Relaxed structures from a DFT study of N on O's site near the interface of amorphous HfO2 on amorphous SiO2

They can include metastable forms and reference structures, such as a clean host or a free molecule. Learned potentials proposed many of the starting structures, and made any amorphous part.

A periodic cell (Hf40NO149Si35, charge +4, net moment 1 μB), relaxed in r2SCAN:
225
Lattice="11 0 0 0 11 0 0 0 24.3671" pbc="T T T"
Hf 7.937 7.398 0.003
Si 7.795 2.4 0.051
Hf 3.244 10.827 0.125
O 1.13 3.243 0.539
O 0.82 8.67 0.735
O 6.832 1.316 0.859
O 9.142 2.828 0.912
Hf 10.437 4.573 0.909
Hf 4.26 7.545 0.895
O 1.575 0.262 1.173
O 6.162 8.025 1.193
O 8.625 5.82 1.289
O 8.944 8.746 1.321
Hf 10.671 10.552 1.317
Hf 7.119 10.095 1.402
O 3.831 0.911 1.843
O 8.824 0.209 1.888
O 3.247 9.215 1.925
Hf 2.043 2.06 2.078
O 0.559 5.875 2.058
O 4.062 3.391 2.546
O 3.32 6.659 2.508
O 0.011 1.419 2.556
Hf 5.542 1.97 2.556
Hf 1.545 7.979 2.806
O 7.261 3.048 2.876
O 5.689 10.766 2.855
Hf 9.131 1.94 2.965
Hf 7.807 5.013 2.986
O 0.052 9.384 2.982
O 9.716 4.123 3.054
Hf 9.25 8.358 3.29
O 7.463 9.203 3.278
Hf 3.621 10.452 3.486
O 1.395 3.394 3.62
O 5.919 5.52 3.595
Hf 3.934 5.083 3.705
O 2.397 0.983 3.9
Hf 0.328 5.129 3.94
O 8.344 6.668 4.128
O 10.993 7.226 4.154
O 8.119 0.655 4.309
O 2.638 8.739 4.408
O 5.377 1.574 4.535
O 2.102 5.665 4.814
Hf 6.569 10.192 4.756
O 10.059 2.326 5.013
Hf 1.184 2.014 5.161
O 9.311 9.107 5.239
O 4.568 10.159 5.239
O 3.7 3.696 5.333
O 7.632 4.441 5.322
O 6.09 8.2 5.381
O 0.297 0.186 5.558
O 4.465 6.215 5.551
Hf 6.592 6.256 5.58
O 10.316 5.273 5.701
Hf 9.238 0.32 5.931
Hf 10.019 7.354 6.003
Hf 4.114 8.294 6.081
Hf 4.514 2.043 6.226
Hf 9.126 3.666 6.279
O 2.575 1.24 6.594
Hf 2.736 5.073 6.638
O 7.349 10.648 6.612
O 1.147 3.347 6.797
O 8.264 6.832 6.87
O 8.596 1.849 7.103
O 0.497 8.198 7.059
Hf 0.906 10.266 7.162
O 6.113 2.723 7.367
O 4.976 0.49 7.559
O 3.342 6.848 7.607
O 2.712 9.469 7.559
O 9.885 10.343 7.706
O 6.101 5.72 7.759
O 3.637 3.576 7.904
O 1.191 5.694 7.947
O 5.105 8.685 7.86
Hf 6.921 0.902 8.097
O 9.36 4.393 8.166
Hf 2.055 2.239 8.396
O 0.785 0.684 8.616
Hf 7.968 6.115 8.731
Hf 1.74 7.622 8.659
Hf 5.454 4.017 8.873
Hf 4.193 10.246 8.937
Hf 10.97 4.837 9.265
O 9.881 6.641 9.333
Hf 4.938 7.222 9.304
O 3.391 1.196 9.476
O 8.438 1.14 9.615
O 6.227 10.429 9.561
O 6.996 7.536 9.7
O 0.487 9.064 9.686
Hf 10.136 10.838 9.678
O 7.275 4.517 9.811
O 3.271 8.327 9.782
O 1.293 3.385 9.942
O 4.404 5.398 9.899
O 5.859 2.399 10.143
O 1.155 6.376 10.471
Hf 8.1 2.854 10.637
O 9.104 9.309 10.667
O 9.911 3.784 10.887
Hf 10.412 7.758 10.897
Hf 7.09 9.296 10.99
O 10.752 0.995 11.148
O 4.042 10.565 11.224
Hf 4.278 1.601 11.324
O 5.193 8.27 11.262
Hf 0.4 2.66 11.784
O 8.976 6.702 11.845
N 4.342 4.157 11.93
Si 4.222 9.24 12.155
O 7.298 10.823 12.201
O 2.498 2.077 12.253
O 5.325 4.514 12.38
Hf 1.934 6.048 12.363
O 7.82 2.406 12.471
O 0.472 7.371 12.716
O 2.81 8.7 12.796
O 5.411 1.494 12.891
O 7.191 8.137 12.977
Si 6.987 1.142 13.091
O 0.901 4.565 13.191
Si 8.33 6.991 13.274
O 5.141 9.621 13.451
O 3.407 6.221 13.571
O 0.475 2.054 13.696
Si 1.993 1.545 13.78
O 2.126 10.952 13.768
O 7.689 5.74 14.041
O 9.409 7.764 14.232
Si 6.209 8.679 14.224
Si 2.254 9.43 14.205
Si 10.987 7.577 14.314
O 7.409 0.96 14.626
O 9.641 4.231 14.677
O 0.816 8.877 14.704
Si 0.208 4.61 14.772
O 5.508 7.351 14.77
O 2.93 2.178 14.893
O 5.032 4.694 14.93
Si 4.391 6.18 14.86
O 0.448 6.22 15.034
O 7.198 9.433 15.225
Si 8.293 4.907 15.314
O 3.273 9.168 15.398
Si 7.791 10.875 15.75
O 7.22 3.882 15.95
O 0.844 3.861 16.018
O 9.373 10.947 16.097
Si 5.614 3.867 16.222
O 3.569 6.379 16.226
O 5.075 2.344 16.304
Si 3.53 1.883 16.384
O 8.737 5.977 16.441
O 3.258 0.359 16.78
O 0.465 1.345 16.859
Si 3.512 9.781 16.884
O 7.087 0.165 17.16
Si 1.062 2.816 17.263
O 5.045 9.602 17.258
Si 10.1 0.622 17.396
O 2.665 2.76 17.43
O 5.01 4.601 17.547
Si 4.304 6.068 17.648
O 5.562 7.056 17.811
O 2.601 8.984 17.933
Si 9.024 5.867 18.035
O 9.249 1.793 18.141
Si 6.242 10.204 18.129
O 9.022 4.318 18.413
O 10.383 6.666 18.381
O 10.331 10.509 18.547
O 0.369 3.261 18.653
O 7.071 8.938 18.7
O 3.198 6.444 18.76
O 7.879 6.49 18.942
Si 9.789 3.056 19.009
Si 6.601 7.419 18.985
Si 2.676 7.945 19.178
O 5.812 0.105 19.39
Si 10.714 7.342 19.818
O 1.224 7.863 19.806
Si 9.787 10.21 20.053
O 9.774 8.603 20.206
O 3.702 8.53 20.299
O 5.922 7.133 20.418
O 8.314 10.806 20.352
Si 6.856 0.478 20.565
O 7.015 2.075 20.64
O 9.508 2.889 20.6
O 10.525 6.21 20.971
O 10.811 10.898 21.115
Si 4.634 7.611 21.257
Si 8.153 2.843 21.492
O 3.72 6.384 21.78
O 7.634 4.322 21.879
O 6.181 10.957 21.941
Si 10.593 6.564 22.542
O 5.257 8.505 22.467
Si 0.311 0.307 22.578
O 0.868 1.847 22.584
O 5.046 4.28 22.558
O 0.943 7.493 22.718
O 2.445 4.139 22.757
O 8.306 2.03 22.918
Si 3.723 5.164 22.858
Si 6.539 4.669 23.027
O 9.339 7.414 23.042
Si 6.038 9.797 23.014
O 1.592 10.239 22.988
Si 1.88 2.788 23.449
O 10.652 5.242 23.491
O 6.656 6.197 23.47
Si 1.513 8.658 23.629
O 7.435 9.408 23.742
O 10.299 10.996 23.775
O 3.056 1.778 23.941
O 3.115 8.629 23.898
O 6.867 3.737 24.342
O 3.838 5.877 24.311
O 5.224 10.344 24.34

A periodic cell (Hf40NO149Si35, charge +3, net moment 2 μB), relaxed in r2SCAN:
225
Lattice="11 0 0 0 11 0 0 0 24.3671" pbc="T T T"
Hf 8.058 7.319 0.048
Si 8.078 2.292 0.157
O 7.07 3.59 0.161
Hf 3.232 10.71 0.265
O 0.747 8.564 0.419
O 1.178 3.226 0.551
O 7.13 1.135 0.911
Hf 4.354 7.566 0.884
O 9.4 2.74 1.032
Hf 10.672 4.675 1.053
O 6.272 8.033 1.245
Hf 10.814 10.187 1.164
O 8.786 5.712 1.26
O 1.53 0.24 1.351
O 9.059 8.635 1.393
Hf 7.322 9.987 1.474
O 3.946 0.814 1.899
O 9.219 0.121 2.02
O 3.318 9.194 1.966
Hf 2.297 2.179 2.063
O 0.612 6.013 2.268
O 4.373 3.253 2.376
Hf 5.781 1.839 2.521
O 3.5 6.672 2.495
O 7.508 2.871 2.925
Hf 7.913 4.868 2.917
O 0.289 9.104 2.947
O 5.806 10.654 2.851
O 0.457 1.809 3.13
Hf 9.391 1.87 3.072
O 2.045 3.931 3.111
O 9.892 4.131 3.163
Hf 1.751 7.67 3.226
O 7.677 9.214 3.349
O 5.987 5.39 3.4
Hf 3.901 4.9 3.505
Hf 9.445 8.287 3.451
Hf 3.727 10.457 3.528
O 8.319 6.617 3.983
O 2.771 1.17 4.107
Hf 0.452 5.049 4.226
O 8.295 0.565 4.374
O 5.628 1.517 4.513
O 10.979 7.131 4.497
O 2.254 6.044 4.641
O 2.84 8.764 4.591
Hf 6.694 10.236 4.769
Hf 1.135 1.888 5.128
O 10.037 2.23 5.168
O 4.015 3.815 5.333
O 7.626 4.41 5.27
Hf 6.644 6.257 5.258
O 6.149 8.267 5.314
O 4.662 10.285 5.327
O 9.346 9.014 5.412
O 1.39 3.83 5.63
O 4.597 6.291 5.57
O 0.395 0.117 5.917
O 10.197 5.268 5.91
Hf 4.468 1.964 6.038
Hf 9.306 0.274 6.09
Hf 4.276 8.325 6.089
Hf 9.932 7.276 6.349
Hf 9.055 3.628 6.385
Hf 2.857 5.179 6.493
O 2.517 1.567 6.727
O 7.345 10.617 6.68
O 7.943 6.741 6.856
O 8.49 1.812 7.136
O 0.553 8.199 7.132
O 5.999 2.78 7.363
O 4.914 0.61 7.598
O 3.304 7.016 7.559
Hf 0.824 10.16 7.633
O 0.105 3.079 7.812
O 1.208 5.631 7.797
O 4.995 8.832 8.004
O 9.819 10.414 7.959
Hf 6.915 0.932 8.108
O 3.429 3.881 8.05
O 8.885 4.426 8.222
O 5.684 5.783 8.23
O 2.623 9.538 8.355
Hf 1.88 2.345 8.533
Hf 1.646 7.386 8.739
Hf 7.757 6.129 8.802
Hf 5.314 3.841 8.876
O 9.714 6.817 8.867
O 0.827 0.661 9.036
Hf 10.788 4.647 8.996
Hf 4.211 10.577 9.114
Hf 4.831 7.333 9.262
O 3.435 1.519 9.581
O 6.254 10.558 9.555
O 8.4 1.227 9.66
O 0.432 8.963 9.694
O 6.817 7.627 9.797
O 7.052 4.551 9.915
Hf 10.04 0.007 9.96
O 1.311 3.538 10.132
O 5.843 2.376 10.217
O 3.045 6.967 10.246
O 0.671 6.188 10.258
Hf 7.977 2.938 10.675
O 9.805 3.835 10.75
Hf 10.26 7.662 10.713
O 9.021 9.36 10.716
O 4.665 4.948 10.861
O 4.84 8.691 11.005
Hf 7.021 9.402 10.995
O 3.93 10.895 11.332
N 3.757 4.279 11.388
O 10.521 1.132 11.478
Hf 4.122 1.916 11.523
O 8.742 6.583 11.539
Hf 0.31 2.892 11.775
Hf 2.049 6.032 11.906
Si 4.098 9.537 12.212
O 7.199 10.953 12.181
O 2.27 1.998 12.409
O 0.545 7.357 12.434
O 7.75 2.535 12.528
O 7.086 8.123 12.832
O 0.916 4.611 12.881
O 2.688 9.12 12.861
O 5.353 1.663 12.994
Si 8.242 6.936 13.023
Si 6.928 1.257 13.113
O 3.332 6.398 13.339
O 5.16 9.686 13.424
O 9.429 7.699 13.825
Si 1.711 1.611 13.935
O 0.384 2.558 13.929
O 7.616 5.758 13.895
O 1.343 0.055 13.987
Si 0.005 7.384 14.025
Si 6.206 8.689 14.16
Si 1.967 9.6 14.275
O 9.535 4.141 14.408
Si 0.166 4.34 14.52
O 7.423 0.98 14.61
O 4.876 4.742 14.711
Si 4.266 6.251 14.655
O 5.442 7.392 14.683
O 0.764 8.624 14.684
O 0.304 6.012 14.751
O 2.828 1.988 14.99
Si 8.268 4.865 15.11
O 7.258 9.423 15.122
O 3.061 9.598 15.438
O 7.113 3.91 15.721
Si 7.841 10.87 15.687
O 0.662 3.949 16.023
Si 5.517 3.957 16.009
O 3.465 6.478 16.041
O 9.422 10.963 16.052
O 4.982 2.448 16.246
O 8.786 5.841 16.291
Si 3.461 1.967 16.493
O 0.465 1.414 16.873
Si 3.472 9.959 16.964
O 7.151 0.181 17.097
O 5.049 9.755 17.115
O 3.261 0.536 17.181
Si 0.98 2.94 17.244
O 4.999 4.763 17.328
Si 10.119 0.633 17.378
O 2.591 2.974 17.404
Si 4.201 6.171 17.466
O 5.37 7.241 17.741
Si 8.945 5.79 17.903
O 2.692 9.033 18.011
Si 6.248 10.269 18.049
O 9.237 1.763 18.149
O 8.869 4.277 18.42
O 10.279 6.574 18.362
O 10.37 10.493 18.505
O 0.284 3.338 18.649
O 3.11 6.422 18.628
O 7.72 6.476 18.637
O 7.04 8.975 18.606
Si 6.517 7.468 18.842
Si 9.72 3.059 19.001
Si 2.655 7.901 19.172
O 5.869 0.155 19.342
O 1.161 7.811 19.688
Si 10.662 7.264 19.773
Si 9.831 10.169 20.008
O 9.756 8.561 20.154
O 5.963 7.175 20.329
O 8.369 10.791 20.312
O 3.63 8.365 20.4
Si 6.898 0.407 20.567
O 9.494 2.871 20.6
O 7.029 1.993 20.808
O 10.502 6.155 20.963
O 10.87 10.841 21.076
Si 4.698 7.498 21.266
Si 8.211 2.776 21.578
O 3.926 6.171 21.763
O 6.23 10.748 21.881
O 7.682 4.236 22.029
Si 0.392 0.272 22.529
Si 10.701 6.539 22.525
O 1.069 7.475 22.469
O 5.335 8.333 22.529
O 0.964 1.805 22.56
O 2.553 4.044 22.79
O 5.141 4.106 22.842
Si 3.832 5.058 22.941
O 1.705 10.241 22.917
O 8.506 1.979 22.99
Si 6.079 9.682 23.046
O 9.434 7.369 23.059
Si 6.641 4.531 23.238
Si 1.6 8.615 23.439
Si 1.92 2.733 23.494
O 10.879 5.317 23.59
O 6.727 6.065 23.668
O 10.388 10.948 23.731
O 7.496 9.336 23.786
O 3.158 8.6 23.891
O 3.035 1.739 24.156
O 3.861 5.879 24.337
O 5.211 10.288 24.298

A periodic cell (Hf40NO149Si35, charge +3, net moment 2 μB), relaxed in r2SCAN:
225
Lattice="11 0 0 0 11 0 0 0 24.3671" pbc="T T T"
Hf 8.051 7.321 0.053
Si 8.075 2.286 0.167
O 7.072 3.588 0.177
Hf 3.225 10.712 0.256
O 0.731 8.564 0.418
O 1.169 3.228 0.538
O 7.124 1.131 0.915
Hf 4.351 7.575 0.861
O 9.394 2.736 1.043
Hf 10.667 4.669 1.058
O 6.268 8.035 1.244
Hf 10.802 10.183 1.173
O 1.52 0.234 1.342
O 8.781 5.711 1.259
O 9.053 8.624 1.404
Hf 7.323 9.987 1.493
O 3.944 0.804 1.886
O 9.203 0.112 2.028
O 3.317 9.191 1.959
Hf 2.281 2.161 2.051
O 4.346 3.244 2.335
O 0.596 6.01 2.279
Hf 5.762 1.831 2.517
O 3.486 6.673 2.469
O 7.489 2.861 2.928
Hf 7.9 4.855 2.902
O 5.814 10.658 2.859
O 0.276 9.085 2.954
O 0.421 1.805 3.117
Hf 9.367 1.863 3.085
O 2.013 3.917 3.099
O 9.875 4.132 3.173
Hf 1.743 7.655 3.218
O 5.974 5.373 3.391
O 7.674 9.201 3.364
Hf 3.88 4.886 3.456
Hf 9.434 8.264 3.459
Hf 3.727 10.45 3.52
O 2.716 1.136 4.049
O 8.304 6.593 3.988
Hf 0.433 5.032 4.241
O 8.283 0.558 4.387
O 5.565 1.522 4.504
O 10.949 7.1 4.518
O 2.241 6.034 4.624
O 2.823 8.749 4.587
Hf 6.691 10.212 4.799
Hf 1.12 1.869 5.103
O 10.019 2.239 5.183
O 3.998 3.83 5.264
O 7.625 4.383 5.269
Hf 6.636 6.226 5.254
O 6.163 8.235 5.328
O 4.666 10.239 5.307
O 9.328 8.986 5.427
O 1.384 3.814 5.629
O 4.593 6.278 5.568
O 0.378 0.095 5.873
O 10.196 5.243 5.983
Hf 9.284 0.259 6.108
Hf 4.477 2.026 6.057
Hf 4.272 8.301 6.069
Hf 9.032 3.612 6.41
Hf 9.91 7.258 6.367
Hf 2.863 5.172 6.465
O 2.517 1.526 6.687
O 7.35 10.614 6.695
O 7.924 6.669 6.886
O 0.551 8.144 7.147
O 8.494 1.797 7.163
O 6.011 2.808 7.291
O 4.938 0.603 7.559
O 3.325 6.996 7.562
Hf 0.846 10.125 7.565
O 0.103 3.061 7.824
O 1.253 5.598 7.829
O 3.453 3.789 7.924
O 9.87 10.373 7.949
O 5.018 8.82 7.974
Hf 6.919 0.972 8.169
O 8.825 4.307 8.334
O 5.655 5.735 8.263
O 2.641 9.488 8.31
Hf 1.887 2.324 8.491
Hf 7.736 6.063 8.833
Hf 1.677 7.364 8.755
Hf 5.3 3.78 8.873
O 9.711 6.729 8.878
O 0.9 0.611 8.98
Hf 10.812 4.64 9.001
Hf 4.232 10.55 9.035
Hf 4.852 7.332 9.24
O 3.505 1.525 9.529
O 6.254 10.5 9.543
O 8.52 1.177 9.653
O 0.463 8.925 9.702
O 6.838 7.608 9.771
O 6.097 2.196 9.904
O 6.926 4.582 10.047
Hf 10.123 10.968 9.953
O 1.36 3.518 10.113
O 0.703 6.185 10.289
O 3.104 6.901 10.259
Hf 8.04 2.96 10.558
Hf 10.255 7.633 10.702
O 9.051 9.341 10.702
O 9.862 3.871 10.765
N 4.124 4.007 10.816
O 4.872 8.626 11.035
Hf 7.05 9.371 10.977
O 3.892 10.821 11.267
O 10.678 1.121 11.436
Hf 4.089 1.81 11.482
O 8.738 6.604 11.581
Hf 0.347 2.917 11.764
O 3.779 4.69 11.774
Hf 2.047 6.147 11.992
Si 4.096 9.493 12.194
O 7.236 10.912 12.17
O 2.341 2.022 12.433
O 7.846 2.498 12.401
O 0.479 7.413 12.457
O 7.06 8.13 12.847
O 5.428 1.694 12.863
O 0.947 4.649 12.896
O 2.673 9.112 12.851
Si 6.997 1.264 13.029
Si 8.221 6.955 13.06
O 5.132 9.716 13.416
O 3.241 6.532 13.494
Si 1.729 1.631 13.95
O 0.406 2.578 13.911
O 7.602 5.765 13.919
O 9.381 7.724 13.893
O 1.375 0.073 13.971
Si 10.96 7.428 14.056
Si 6.188 8.733 14.164
Si 1.967 9.607 14.275
O 9.54 4.16 14.436
Si 0.173 4.378 14.523
O 7.454 1.043 14.55
Si 4.24 6.325 14.747
O 5.432 7.45 14.734
O 0.738 8.667 14.695
O 4.848 4.811 14.771
O 0.288 6.049 14.759
O 2.833 2.002 15.015
Si 8.263 4.881 15.133
O 7.245 9.492 15.098
O 3.046 9.594 15.452
O 7.101 3.927 15.733
Si 7.83 10.938 15.653
O 0.689 3.971 16.015
Si 5.509 3.994 16.042
O 9.403 10.998 16.05
O 3.476 6.532 16.153
O 4.974 2.482 16.264
O 8.766 5.859 16.32
Si 3.462 1.98 16.519
O 0.453 1.438 16.868
O 7.104 0.266 17.043
Si 3.481 9.959 16.973
O 5.061 9.753 17.093
O 3.274 0.539 17.19
Si 0.974 2.961 17.246
Si 10.109 0.654 17.376
O 2.582 2.977 17.432
O 5.018 4.777 17.385
Si 4.239 6.193 17.551
O 5.418 7.255 17.788
Si 8.951 5.807 17.93
O 2.73 9.042 18.05
Si 6.262 10.304 18.006
O 9.222 1.778 18.149
O 8.845 4.291 18.438
O 10.31 6.562 18.365
O 7.106 9.025 18.526
O 10.366 10.512 18.499
O 0.263 3.361 18.643
O 3.167 6.443 18.728
O 7.768 6.524 18.708
Si 6.574 7.537 18.863
Si 9.702 3.071 19.006
Si 2.677 7.925 19.228
O 5.875 0.152 19.321
O 1.169 7.826 19.701
Si 10.674 7.267 19.775
Si 9.829 10.173 20.001
O 9.76 8.564 20.138
O 8.366 10.788 20.309
O 6.011 7.325 20.36
O 3.622 8.397 20.476
Si 6.889 0.389 20.562
O 9.475 2.867 20.603
O 7.012 1.972 20.829
O 10.501 6.16 20.965
O 10.859 10.845 21.077
Si 4.721 7.523 21.298
Si 8.196 2.765 21.587
O 3.989 6.15 21.737
O 6.211 10.693 21.852
O 7.665 4.225 22.035
Si 0.377 0.276 22.532
Si 10.692 6.54 22.529
O 1.062 7.473 22.472
O 0.95 1.81 22.553
O 5.331 8.304 22.61
O 2.55 4.046 22.772
O 5.135 4.084 22.869
Si 3.836 5.053 22.929
O 1.688 10.244 22.912
O 8.501 1.974 22.999
O 9.422 7.37 23.057
Si 6.08 9.678 23.064
Si 6.635 4.521 23.253
Si 1.583 8.622 23.437
Si 1.912 2.738 23.483
O 10.869 5.319 23.596
O 6.723 6.056 23.68
O 10.378 10.95 23.738
O 7.501 9.35 23.8
O 3.14 8.613 23.887
O 3.021 1.739 24.146
O 3.842 5.89 24.314
O 5.205 10.303 24.297

A periodic cell (Hf40NO149Si35, charge +2, net moment 1 μB), relaxed in r2SCAN:
225
Lattice="11 0 0 0 11 0 0 0 24.3671" pbc="T T T"
O 7.032 3.616 0.138
Hf 8.01 7.343 0.074
Si 8.021 2.31 0.173
Hf 3.203 10.719 0.291
O 0.716 8.584 0.446
O 1.115 3.248 0.547
O 7.074 1.163 0.936
Hf 4.305 7.58 0.907
O 9.334 2.76 1.057
Hf 10.605 4.678 1.088
Hf 10.76 10.196 1.194
O 1.472 0.249 1.335
O 8.713 5.743 1.301
O 6.221 8.043 1.25
O 9.009 8.649 1.424
Hf 7.286 10.022 1.521
O 3.918 0.812 1.903
O 9.149 0.127 2.032
O 3.299 9.223 1.975
Hf 2.236 2.158 2.057
O 4.299 3.26 2.343
O 0.551 6.007 2.289
O 3.416 6.698 2.49
Hf 5.709 1.853 2.592
O 7.426 2.906 2.946
O 5.787 10.701 2.908
Hf 7.837 4.901 2.966
O 0.224 9.104 2.976
O 0.342 1.838 3.098
Hf 9.306 1.891 3.095
O 1.963 3.911 3.114
O 9.814 4.158 3.188
Hf 1.687 7.674 3.272
O 5.91 5.427 3.431
O 7.606 9.195 3.381
Hf 3.822 4.899 3.453
Hf 9.38 8.278 3.484
Hf 3.686 10.463 3.562
O 2.589 1.096 3.977
O 8.251 6.621 4.06
Hf 0.391 5.036 4.256
O 8.222 0.581 4.391
O 10.9 7.105 4.517
O 5.45 1.587 4.575
O 2.194 6.043 4.636
O 2.766 8.767 4.624
Hf 6.651 10.198 4.851
Hf 1.082 1.897 5.083
O 9.966 2.276 5.183
O 3.988 3.896 5.251
O 7.551 4.401 5.287
Hf 6.559 6.257 5.333
O 4.636 10.226 5.326
O 6.129 8.258 5.446
O 9.277 8.998 5.434
O 1.356 3.827 5.628
O 4.523 6.352 5.616
O 0.327 0.123 5.811
O 10.15 5.244 5.985
Hf 9.234 0.296 6.115
Hf 4.493 2.169 6.208
Hf 4.204 8.355 6.189
Hf 8.966 3.633 6.42
Hf 9.854 7.256 6.379
Hf 2.846 5.183 6.479
O 2.521 1.555 6.635
O 7.326 10.645 6.718
O 7.905 6.67 6.918
O 0.522 8.152 7.092
O 8.464 1.822 7.181
O 6.005 2.856 7.447
Hf 0.839 10.134 7.459
O 4.943 0.598 7.57
O 3.328 6.937 7.647
O 0.104 3.023 7.82
O 1.226 5.581 7.786
O 3.478 3.743 7.88
O 9.858 10.391 7.913
O 2.713 9.544 7.959
O 5.022 8.75 8.106
Hf 6.9 1.013 8.226
O 8.826 4.308 8.35
O 5.702 5.742 8.289
Hf 1.9 2.294 8.473
Hf 1.639 7.375 8.695
O 0.937 0.561 8.922
Hf 7.736 6.055 8.876
O 9.734 6.74 8.858
Hf 10.814 4.606 8.982
Hf 4.217 10.534 9.022
Hf 5.246 3.854 9.081
Hf 4.835 7.275 9.369
O 3.482 1.481 9.529
O 6.25 10.495 9.547
O 0.478 8.943 9.643
O 8.539 1.161 9.671
O 6.868 7.589 9.819
Hf 10.156 10.931 9.915
O 6.117 2.173 9.974
O 1.392 3.503 10.081
O 6.953 4.577 10.127
O 0.743 6.144 10.22
O 2.963 7.365 10.273
Hf 8.057 2.929 10.611
O 3.873 5.127 10.607
Hf 10.316 7.623 10.692
O 9.099 9.311 10.697
O 9.899 3.815 10.761
N 4.131 3.893 11.002
Hf 7.08 9.369 10.964
O 5.008 8.549 11.163
O 3.973 10.779 11.25
O 10.729 1.075 11.399
Hf 4.162 1.856 11.462
O 8.81 6.56 11.551
Hf 0.415 2.866 11.735
Hf 2.175 6.053 11.823
Si 4.181 9.489 12.221
O 7.288 10.89 12.184
O 2.362 1.917 12.409
O 0.619 7.355 12.391
O 7.878 2.462 12.456
O 1.045 4.6 12.833
O 5.453 1.649 12.896
O 7.174 8.127 12.853
O 2.767 9.101 12.892
Si 8.312 6.93 13.034
Si 7.015 1.222 13.061
O 3.433 6.352 13.292
O 5.211 9.715 13.463
O 9.514 7.673 13.828
Si 1.78 1.581 13.927
O 0.468 2.553 13.895
O 7.683 5.754 13.911
O 1.379 0.035 14.012
Si 0.094 7.361 13.982
Si 6.267 8.698 14.154
Si 2.027 9.585 14.28
O 9.614 4.135 14.373
Si 0.256 4.325 14.469
O 7.456 0.979 14.589
Si 4.344 6.236 14.623
O 4.962 4.731 14.704
O 0.398 5.988 14.706
O 5.503 7.392 14.671
O 0.838 8.59 14.678
O 2.879 1.969 15
Si 8.35 4.842 15.099
O 7.308 9.421 15.143
O 3.103 9.611 15.459
O 7.188 3.893 15.724
Si 7.869 10.881 15.683
O 0.714 3.935 15.993
Si 5.588 3.955 16.008
O 3.519 6.462 16
O 9.447 10.989 16.061
O 5.027 2.456 16.264
O 8.881 5.792 16.296
Si 3.503 1.974 16.504
O 0.496 1.421 16.891
Si 3.495 9.971 16.983
O 7.173 0.187 17.095
O 5.068 9.761 17.142
O 3.296 0.55 17.21
Si 1.012 2.953 17.235
O 5.063 4.78 17.316
Si 10.144 0.648 17.388
O 2.624 2.984 17.407
Si 4.231 6.173 17.437
O 5.369 7.265 17.747
Si 8.973 5.784 17.911
O 2.689 9.04 18.009
Si 6.273 10.283 18.058
O 9.266 1.779 18.164
O 10.297 6.572 18.389
O 8.875 4.29 18.481
O 10.387 10.505 18.513
O 0.305 3.366 18.635
O 3.114 6.415 18.582
O 7.725 6.493 18.579
O 7.048 8.986 18.634
Si 6.525 7.474 18.842
Si 9.749 3.071 19.023
Si 2.671 7.888 19.152
O 5.892 0.179 19.343
O 1.19 7.781 19.708
Si 10.679 7.264 19.798
Si 9.845 10.18 20.016
O 9.785 8.572 20.161
O 5.981 7.147 20.329
O 8.381 10.794 20.314
O 3.664 8.358 20.36
Si 6.916 0.424 20.572
O 9.528 2.87 20.625
O 7.059 2.011 20.796
O 10.479 6.169 20.994
O 10.871 10.859 21.088
Si 4.712 7.503 21.259
Si 8.229 2.789 21.591
O 3.909 6.199 21.774
O 6.245 10.779 21.889
O 7.689 4.252 22.018
O 1.027 7.489 22.498
O 5.332 8.368 22.503
Si 0.372 0.281 22.553
O 0.938 1.817 22.571
Si 10.653 6.562 22.56
O 2.535 4.06 22.802
O 5.131 4.128 22.799
Si 3.82 5.072 22.944
O 1.681 10.249 22.932
O 8.482 1.992 23.01
O 9.389 7.406 23.078
Si 6.062 9.713 23.053
Si 6.63 4.553 23.212
Si 1.882 2.757 23.511
Si 1.566 8.629 23.465
O 10.81 5.34 23.623
O 6.714 6.09 23.63
O 10.358 10.946 23.742
O 7.461 9.367 23.822
O 3.128 8.599 23.901
O 2.988 1.762 24.184
O 3.864 5.877 24.349
O 5.167 10.319 24.278
